crystal	system	functional	remark	result
Cl-terminated Si(100)-(2×1), one Cl per dimer atom	etch step (*Si)2(*SiCl)GeCl + HCl(g) → (*Si)(*SiCl)GeCl2 + *SiH (HCl breaking the Ge-Si back bond; Ge in place of the reacting Si atom), 1.18 nm² slab cell	r2SCAN+rVV10	-	d(Ge–Cl) of the new bond in the product 2.17 Å; d(Si–H) of the new bond in the product 1.49 Å
Ge(110), with one H on each top Ge atom	etch step (*Ge)(*GeH)GeF2 + HCl(g) → (*Ge)GeClF2 + *GeH2 (HCl breaking the Ge-Ge chain bond; once the site has reacted with 1 HF), 1.36 nm² cell	r2SCAN+rVV10	-	newly formed Ge–Cl bond distance in the product state 2.20 Å; newly formed Ge–H bond distance in the product state 1.54 Å
(2×1)-reconstructed Si₀.₅Ge₀.₅(100) with each dimer atom capped by one H	reaction Ge-H* + PCl3 → Ge-Cl* + PHCl2, in-plane cell area 1.22 nm²	r2SCAN+rVV10	one random arrangement of the alloy	newly formed Ge-Cl bond length in the product 2.19 Å